Computed values

perovskite KTaO3, (001)-plane biaxial strain: +2% by GW (G₀W₀@PBE) → calculated bandgap 3.00 eV; vs experimental value: KTaO3 (Pm-3m): band gap 3.5 eV (n-type)
TaNb3N4 (Pmm2) by LAK → calculated bandgap 0.00 eV
Zr3Si3N8 (R3), +1.2% biaxial strain in the (0001) plane by HSE06@PBE → calculated bandgap 3.78 eV
MgAg2 (No. 12) by PBE → calculated bandgap 0.00 eV